Computed values

formula  method  remark  result
Ta(110)/LaScO<sub>3</sub>(100) stack  r²SCAN+rVV10 with HSE06 band edges  -  n-type Schottky barrier height 1.46 eV
W(110)/bixbyite-type In<sub>2</sub>O<sub>3</sub>(110) stack  r²SCAN+rVV10  the interface didn't stay intact  interface spacing 1.31 Å
Pd(111) on Sr-ended SrMoO3(001) (cubic perovskite structure)  r²SCAN+rVV10  -  ideal work of separation (W<sub>sep</sub>) 1.76 J/m2; work of adhesion W<sub>ad</sub> (at most 2γ_metal) 1.76 J/m2; wetting angle θ 94 °; interface spacing 2.75 Å
ScW on amorphous Al2O3  r²SCAN with HSE06 band edges  a learned potential made the glass; doubtful  p-type Schottky barrier height 4.956 eV